* titanium ruthenium bismuth antimonide Ti<sub>2</sub>Ru<sub>3</sub>BiSb [R3m], 1/1 SL: PBEsol0 calculated bandgap 1.66 eV
* Heusler MnCo<sub>2</sub>Sn: HSE06 calculated bandgap 0.00 eV
* Ti-Ag-Au compound Ti<sub>2</sub>AgAu [Pmm2], 1/1 SL: HSE06 calculated bandgap 0.00 eV
* ScNbCN [P-6m2], 2 + 2 superlattice: TPSS calculated bandgap 0.00 eV
* gallium selenide GaSe, two-dimensional crystal: LDA calculated bandgap 2.00 eV
* nickel oxide NiO<sub>2</sub>, two-dimensional crystal, bilayer, 0° twist, O over deeper-lying O: HISS calculated bandgap 3.57 eV
* Sb<sub>2</sub>S<sub>2</sub>Te, two-dimensional crystal, parallel-stacked bilayer, S on top of S: HSE12s calculated bandgap 1.38 eV
* TiNbCoNiCu<sub>2</sub> [P-3m1], 2/2 SL: r²SCAN calculated bandgap 0.00 eV
* strontium calcium tin oxide Sr<sub>3</sub>Ca<sub>3</sub>Sn<sub>2</sub>O [P3m1], 1/1 SL: r²SCAN (remark: doubtful: so small a gap may close between the k-points) calculated bandgap 0.07 eV
* scandium niobium nitride ScNbN<sub>2</sub> [P6<sub>3</sub>/mmc]: HSE06 calculated bandgap 0.42 eV
* rock-salt KBr [Fm-3m]: QSGW calculated bandgap 8.03 eV; vs experiment: band gap 7.4 eV (rock salt, mostly low-temperature values)
* V<sub>4</sub>MoWMnFe [Pm], 2/2 SL: r²SCAN (remark: doubtful) calculated bandgap 0.00 eV
* ordered Ba<sub>0.5</sub>Ca<sub>0.5</sub>ZnBiH [Pm], 2/2 SL: PBEsol calculated bandgap 0.46 eV
* Co-Ni-Pt compound Co<sub>3</sub>Ni<sub>3</sub>Pt<sub>2</sub> [Pmmm], 1/1 SL: PBEsol calculated bandgap 0.00 eV
* ordered Ba<sub>0.5</sub>Sr<sub>0.5</sub>CdBiH [P4mm], 1/1 SL: HSE06 calculated bandgap 0.74 eV
* hexagonal Cr<sub>2</sub>N: r²SCAN calculated bandgap 0.00 eV; vs experiment: band gap 0 eV (metallic, no gap)
* Co<sub>2</sub>HfSiGe [P4/mmm], 2/2 SL: PBEsol+DMFT calculated bandgap 0.00 eV
* ordered Sr<sub>0.5</sub>Ca<sub>0.5</sub>MoO<sub>4</sub> [P-1], 2/2 SL: MS-PBEl calculated bandgap 3.82 eV
* In-Cu-Ir compound In<sub>2</sub>Cu<sub>5</sub>Ir<sub>5</sub> [P2/m], 1/1 SL: PBEsol calculated bandgap 0.00 eV
* ordered InSb<sub>0.25</sub>As<sub>0.5</sub>P<sub>0.25</sub> [Cm], 1/1 SL: r²SCAN calculated bandgap 0.00 eV
* Fe-Co-Pd compound FeCo<sub>4</sub>Pd<sub>3</sub> [I4/mmm]: r²SCAN calculated bandgap 0.00 eV
* Ti-Zn-Ga compound TiZnGa [P6<sub>3</sub>/mmc]: HSEsol calculated bandgap 0.00 eV
* LaNbVSi<sub>2</sub>C [P4/mmm], 1/1 SL: TPSS calculated bandgap 0.00 eV
* AlSbGa<sub>2</sub>Se<sub>4</sub>Te<sub>2</sub> [R3m], 1/1 SL: B3LYP calculated bandgap 0.82 eV